Simulation summary

[r2SCAN+U] Fe1 Li2 O10 Si4 (P-1): volume per atom = 12.0 Å3/atom
[r2SCAN] Co1 Fe1 Si2 Zr1 (I-4m2), 57Fe Mössbauer parameters: isomer shift at Fe nuclei relative to bcc Fe = 0.07 mm/s, quadrupole splitting ΔE_Q of Fe = 0.12 mm/s, EFG V_zz (Fe) = 0.73 ×10²¹ V/m², Fe quadrupolar asymmetry parameter η_Q = 0.00
[r2SCAN] P12 Rh19 Y5 (P-62m): ΔE_f = -1.12 eV atom⁻¹
[r2SCAN] Cu3 Ni1 (P-6m2): 11 component of the elastic stiffness tensor in Voigt notation = 282 GPa, 12 component of the elastic stiffness tensor in Voigt notation = 153 GPa, 13 component of the elastic stiffness tensor in Voigt notation = 102 GPa, 33 component of the elastic stiffness tensor in Voigt notation = 316 GPa, 44 component of the elastic stiffness tensor in Voigt notation = 49.2 GPa
[r2SCAN] Mg5Ga5Al2 (C2/m): interband contribution to ε_2 at 0.5 eV = 150, interband contribution to ε_2 at 0.75 eV = 91, interband contribution to ε_2 at 1 eV = 57, interband contribution to ε_2 at 1.25 eV = 46, interband contribution to ε_2 at 1.5 eV = 40, interband contribution to ε_2 at 2 eV = 31
[r2SCAN+rVV10] As3 Ba2 Ta1 (Cmcm): Fermi-level DOS including spin-orbit effects = 0.31 per eV per atom
[r2SCAN] Ti5Fe3 (P4/mmm): Bader volume averaged over Ti sites = 11.5 Å3, Bader volume averaged over Fe sites = 17.2 Å3
[r2SCAN+rVV10] Ca2 Ni1 Rh1 (R3m): ε_1 at 633 nm = 3.1, imaginary permittivity ε″ at 633 nm = 15